Simulation summary

r²SCAN+rVV10 gives the reaction Si-H* + SiMe3(NMe2) → Si-SiMe3* + HNMe2 (SiMe3(NMe2) = (dimethylamino)trimethylsilane) on β-Si3N4(0001) with 6.0 Si-H and 6.0 NH per nm² (1.50 nm² cell) a length of the new Si-Si bond in the product of 2.36 Å.
r²SCAN+rVV10 gives the reaction SiH2Cl* + H* → SiH2* + HCl(g) (elimination from an adsorbed fragment; the group's Cl leaves with the other site's H, and its Si atom bonds to that site) at the two atoms of one dimer (Si-SiH2Cl and Si-H) on otherwise H-covered Si(001)-2×1 (2.36 nm² cell) a length of the new Si-Si bond in the product of 2.32 Å.
r²SCAN+rVV10 predicts that the reaction SiH2(g) → SiH2* (addition to dangling bonds; the Si atom bridges the two sites) at two bonded surface atoms (bare Si and bare C) on 4H-SiC(11-20) with all other sites capped by H (1.07 nm² simulation cell) has a length of the new Si-Si bond in the product of 2.26 Å and a length of the new Si-C bond in the product of 1.91 Å.
r²SCAN+rVV10 gives the reaction SiH2Cl2(g) → SiHCl2* + H* (dissociative adsorption) at the two atoms of one dimer (bare Si and bare Si) on adsorbate-free Si(001)-2×1 with one Ga atom on the nearest crystallographically similar top site not bonded to the site (2.36 nm² simulation cell) a length of the new Si-Si bond in the product of 2.32 Å and a length of the new H-Si bond in the product of 1.49 Å.
r²SCAN+rVV10 gives the reaction Si2H6(g) → SiH3* + SiH3* (dissociative adsorption) at the two atoms of one dimer (bare Si and bare Si) on otherwise hydrogen-terminated silicon (001)-(2×1) with one arsenic atom in the nearest equivalent top site not bonded to the reaction site (As with no H attached, in-plane cell area 2.36 nm2) a length of the new Si-Si bond in the product (shorter of two) of 2.34 Å and a length of the new Si-Si bond in the product (longer of two) of 2.34 Å.
r²SCAN+rVV10 gives the reaction SiHCl3(g) → SiHCl2* + Cl* (dissociative adsorption) at the two atoms of one dimer (bare Si and bare Si) on otherwise hydrogen-terminated silicon (001)-(2×1) with one germanium atom in the nearest equivalent top site not bonded to the reaction site (2.36 nm² simulation cell) a length of the new Si-Si bond in the product of 2.34 Å and a length of the new Cl-Si bond in the product of 2.08 Å.